Calculated properties

Calculations on Zr_Ru substitutional defect in amorphous Ru$_{50}$Ta$_{50}$ (mean value over the sites sampled) with RPBE on r2SCAN geometries (remark: not checked against measurements; a learned potential made the glass; some hops differ from the host atom's; only 2 sites gave a value; sites were chosen for an easy hop of the host's atom) yield an impurity–vacancy binding energy with a neighboring V_Ru (positive values mean attraction) of 0.38 eV. Calculations on a Zn atom (bonded to 4 O; 3.69 Å from the defect) at an O vacancy holding two H (charge +2; as one H on metal and a hydroxyl; the missing O was bonded to 1 Ga and 2 Zn; nearest metals Ga at 1.8 Å, Zn at 1.9 Å, Zn at 2.9 Å, Ga at 3.3 Å and Zn at 3.4 Å) in amorphous InGaZnO_x (In/Ga/Zn molar ratio 1/1/4) with HSE06 on r2SCAN geometries (remark: such values missed their lab check; a learned potential made the glass; the sign means little, as η is near 1) yield a ⁶⁷Zn C_Q of 18.0 MHz. With r2SCAN on r2SCAN+rVV10 geometries, we obtain for an O atom (in C8H11O2Si; bonded to C and Si; accepting an H bond from O; one of 2 alike) of the adsorbed product of the step O-H* + SiPh(OMe)3 → O-SiPh(OMe)2* + MeOH on α-cristobalite SiO$_{2}$(101) slab with single (Q3) silanols at a coverage of 4.9 nm⁻² (coverage 0.61 × 10¹⁴ cm⁻²) (remark: the product may have lower forms) a Q$_{Bader}$ of O (ground state) of -1.39 e, a Bader charge of O with the core hole (hole charge included) of -0.79 e, a number of electrons gained by the adsorbate on core-hole formation from Bader analysis, which overestimates the charge transfer of 0.10 and an initial-state O 1s CLS range over like atoms (max − min) of 0.10 eV. Calculations on Al(N(CH3)2)Cl adsorbed on Al-terminated θ-CuAl2(001) with RPBE//rev-vdW-DF2 (remark: the same calculation in rev-vdW-DF2 missed its lab check) yield a formation energy w.r.t. Al(s) + CH$_{4}$(g) + NH$_{3}$(g) + HCl(g) + H$_{2}$(g) of 0.10 eV. Calculations on the reaction N2H4* → 2 NH2* on Mo(110) precovered with 8.0 O per nm² (1.12 nm² cell) with harmonic transition-state theory on optB88-vdW//rev-vdW-DF2 (remark: the same calculation in rev-vdW-DF2 missed its lab check on clean surfaces' barriers; any barrier to entering the layer is left out) yield a log10 of the reactive sticking coefficient at 300 °C, neglecting site blocking by the layer of 0.0. Calculations on F3 O1 W1 (P2$_{1}$2$_{1}$2$_{1}$) with rev-vdW-DF2 (remark: not checked against measurements; open d shells are described poorly without a U) yield a Gibbs free energy of formation at 200 °C in the harmonic approximation, from solid W, O$_{2}$ gas at 1 bar and F$_{2}$ gas at 1 bar of -2.192 eV per atom, a Gibbs free energy of formation at 300 °C in the harmonic approximation, from solid W, O$_{2}$ gas at 1 bar and F$_{2}$ gas at 1 bar of -2.127 eV per atom and a Gibbs free energy of formation at 400 °C in the harmonic approximation, from solid W, O$_{2}$ gas at 1 bar and F$_{2}$ gas at 1 bar of -2.062 eV per atom. With r2SCAN with HSE06 band edges, we obtain for a B interstitial (B$_{i}$) in Ge1 Si3 (P$\bar{4}$m2) (alloy with ordered site occupancies) (remark: a lower state may be missing; this method missed its lab check on levels) a zero-phonon line for hole capture in charge state -1 of 0.72 eV, a reorganization energy for hole capture by the q = -1 defect of 0.17 eV, a mean phonon energy ħω for hole capture at q = -1 of 30 meV, a lower bound on the Huang–Rhys factor S for hole capture in charge state -1 of 5.7, a classical NMP hole-capture barrier (initial charge state -1) of 0.45 eV and a 300 K emission peak width (FWHM) for capture of a VBM hole by the -1 charge state of 0.23 eV. With LC-ωPBE-D3(BJ)/SMD//B3LYP-D4 with no outer waters, we obtain for the aqueous conversion of [YF5(H2O)]²⁻ (octahedral, singlet) to [YF5(H2O)2]²⁻ (pentagonal bipyramidal, singlet) (balanced with H2O(l)) (remark: not checked against measurements) a ΔG° at 25 °C of 21.0 kJ mol⁻¹. Calculations on a Zn atom (bonded to 4 O; to 5 O without the defect; 2.26 Å from the defect) at an O vacancy holding one H (charge +1; as H on metal; the missing O was bonded to 3 In and 1 Zn; nearest metals In at 2.1 Å, In at 2.3 Å, Zn at 2.3 Å, In at 2.4 Å and Zn at 3.2 Å) in amorphous InGaZnO_x (In/Ga/Zn molar ratio 4/2/3) with r2SCAN (remark: such values missed their lab check; a learned potential made the glass) yield a ⁶⁷Zn C_Q of -23.8 MHz and a quadrupolar asymmetry parameter η$_{Q}$ of 0.36. With r2SCAN ΔSCF, we obtain for an O atom (neighbours In at 2.06 Å (which has 5 O), In at 2.11 Å (5 O), In at 2.12 Å (5 O); 2.57 Å from the defect) at an O vacancy holding one H (charge +1; as H on metal; the missing O was bonded to 2 In and 2 Ga; nearest metals Ga at 1.8 Å, Ga at 2.0 Å, In at 2.3 Å, In at 2.4 Å and Ga at 3.4 Å) in amorphous InGaZnO_x (In/Ga/Zn molar ratio 4/1/1) (remark: not checked against measurements; a learned potential made the glass; without the cell's charged background, about 0.2 eV higher per unit of positive charge) an O 1s binding energy relative to the average for oxygen in the defect-free film of 0.10 eV. With HSE06 ΔSCF on r2SCAN+rVV10 geometries, we obtain for a surface Al atom (bonded to 3 O, and to N of the adsorbate; 0.2 Å above the adsorbate-free surface's top heavy atom) beside intact adsorbed N2 on bare α-Al2O3(0001) (coverage 0.73 per nm²) an Al 2p3/2 CLS relative to the substrate component of 0.37 eV. Calculations on the gas-phase dissociation CoCp(CO)(N2)⁺ → Co(CO)(N2) + Cp⁺ with ωB97M-V//ωB97X-D3(BJ) (remark: not checked against measurements; the double hybrid and the other functionals disagree) yield an energy change on dissociation at 0 K of 4.76 eV. Calculations on gaseous FeI3⁻ (quintet, anion of: iron triiodide) with ωB97X-D3(BJ) yield a zero-point vibrational energy of 0.052 eV. Calculations on O vacancy in the vicinity of the a-InGaZnO$_{4}$/a-Al$_{2}$O$_{3}$ interface (1.6 Å into the amorphous InGaZnO4 from interface 2, total charge +2, reaction: H in the O vacancy + H on a nearby anion → the vacancy + H2) with r2SCAN + harmonic transition-state theory (remark: one path at one site in one model; an end point may not be fully relaxed; the products have a lower arrangement; only H's modes are counted, with one too many at the saddle; no tunnelling; not checked against measurements) yield a reverse-rate isotope ratio, H over D, at T = 125 °C of 1.6 and a reverse-rate isotope ratio, H over D, at T = 400 °C of 1.4. With harmonic transition-state theory on RPBE//rev-vdW-DF2, we obtain for the splitting of surface-bound CHCCHC into 2 surface-bound CHC fragments on ruthenium(0001) with a pre-existing oxygen coverage of 3.9 atoms per nm² (periodic surface cell of 1.02 square nanometres) (remark: the layer rearranges into a higher form than its reference, and a lower one may exist) a log10 of the forward rate constant in s⁻¹ at 200 °C of -2.5, a log10 of the forward rate constant in s⁻¹ at 300 °C of 0.3, a log10 of the forward rate constant in s⁻¹ at 400 °C of 2.4 and a log10 of the reverse reaction rate per site in s⁻¹ at unit coverages and 300 °C of 3.5. With B2GP-PLYP-D3(BJ)//ωB97X-D3(BJ), we obtain for the gas-phase ion-pair formation e⁻ + GeO(OH)2 → GeO(OH)⁺ + OH⁻ + e⁻ (remark: not checked against measurements) a reaction threshold energy from thermochemistry at 0 K of 11.41 eV. Calculations on H$_{2}$ adsorbed on the Si-terminated (10$\bar{1}$1) surface of hexagonal MoSi$_{2}$ with detailed balance with unit sticking on rev-vdW-DF2 (remark: this method missed its lab check on binding energies) yield a log10 of the thermal desorption rate constant k$_{des}$ in s⁻¹ at 200 °C of 11.3, a log10 of the thermal desorption rate constant k$_{des}$ in s⁻¹ at 300 °C of 11.3 and a log10 of the thermal desorption rate constant k$_{des}$ in s⁻¹ at 400 °C of 11.2. With CCSD(T)//ωB97X-D3(BJ), we obtain for the SiH⁺ + NH$_{2}$ + 2e⁻ channel in electron ionization of gas-phase SiH(NH$_{2}$) (remark: not checked against measurements) a reaction threshold energy from thermochemistry at 0 K of 12.41 eV. With HSE06 ΔSCF on r2SCAN geometries, we obtain for the La-vacancy pair (La$_{Hf}$–Vac$_{O}$) in monoclinic HfO$_{2}$ (P2$_{1}$/c) (charge +1, on the O site with 3 Hf at 2.04 to 2.14 Å, atom: Hf with 6 O at 2.02 to 2.15 Å, 2.3 Å from the defect) (remark: such values missed their lab check, which had only other elements; the frozen core may make Hf's shifts 10 to 20% too large) a Hf 4f core-level shift relative to the perfect crystal of 0.49 eV. Calculations on the post-reaction complex of the ligand exchange SnCl$_{4}$ + AlH$_{3}$ → SnHCl$_{3}$ + AlH$_{2}$Cl in the gas phase (singlet state) with ωB97X-D3(BJ) yield an interatomic distance R(Sn-Cl) for the bond cleaved during the reaction of 2.93 Å, a tin-chlorine bond order from Mayer analysis for the bond that the reaction breaks of 0.29, an interatomic distance R(Al-H) for the bond cleaved during the reaction of 3.69 Å, an aluminum-hydrogen bond order from Mayer analysis for the bond that the reaction breaks of 0.00, a r_Sn–H (bond formed during the reaction) of 1.68 Å and a Sn–H Mayer BO (bond made in the reaction) of 0.91. With HSE06 on r2SCAN geometries, we obtain for an O atom (bonded to 4 In; 3.13 Å from the defect) at an O vacancy holding one H (charge -1; as H on metal; the missing O was bonded to 4 In; nearest metals In at 2.2 Å, In at 2.2 Å, In at 2.2 Å, In at 2.3 Å and In at 3.6 Å) in amorphous InGaZnO_x (In/Ga/Zn molar ratio 10/1/1) (remark: such values missed their lab check; a learned potential made the glass; it may ionize in a larger cell; metals trap two of the electrons, and in HSE06 such forms are almost never as stable as charge +1; the sign means little, as η is near 1) a C_Q (e²qQ/h) of ¹⁷O of 1.72 MHz. With rev-vdW-DF2, we obtain for Ni(CH3CH(CH3)NC(CH3)NC(CH3)CH3)(iPr-amd) adsorbed on Ni-terminated δ-Ni2Si(100) (axes b < a < c) (iPr-amd: N,N'-diisopropylacetamidinate) (remark: this method missed its lab check; some starts fell apart, so it may be short-lived) an energy of formation from Ni(s), CH$_{4}$(g), NH$_{3}$(g) and H$_{2}$(g) of 11.31 eV. With ωB97M-V without VV10//ωB97X-D3(BJ), we obtain for gaseous MoCl(NCMe)2 (name: bis(acetonitrile)chloromolybdenum) a permanent electric dipole moment of 7.95 D. Calculations on the etch reaction CoCl2(s) + H2(g) → CoHCl(g) + HCl(g) of CoCl$_{2}$ bulk (R-3m) with HSE06-D3(BJ)//r2SCAN+rVV10 (remark: only r2SCAN+rVV10 has a lab check's verdict; a structure isn't fully relaxed) yield an energy change of the overall reaction per etched atom of 3.93 eV.